First-principles data

Formula  Space group  Case  Theory  Result  lab value
cadmoselite (CdSe)  -  (10-10) slab, film 3.7 angstroms in thickness  r2SCAN+D4  ionization potential (IP) 5.83 eV  CdSe (P63mc): ionisation energy 6.65 eV
PdAl2  Fm-3m  Li substituting for Pd, 1 in 8  r2SCAN  substitution energy 2.69 eV  -
K2YO6I  #225  -  HSE06  calculated band gap Eg 4.40 eV  -
Zr-Pd-Au compound Zr2PdAu  #123  Cd incorporated on the Au sublattice, 1 out of 8  PBEsol  density of electronic states g(E) within roughly 0.4 eV on either side of the Fermi level 0.969 states/eV per atom  -
indium tantalum oxide (InTaO4)  #12  (001) slab, film 19.9 angstroms in thickness  HSE06  calculated band gap Eg 4.01 eV  -
barium uranium copper sulfide (Ba2UCu2S5)  #12  -  r2SCAN  maximum spin magnetic moment on a single atom 2.077 Bohr magnetons  -
RbSnBi  P63mc  -  HSE06  calculated HOMO-LUMO gap 0.194 eV  -
In2AlP3  Cm  (010) surface, 18.3 Å film  PBEsol  surface energy per unit area 0.82 J m-2  -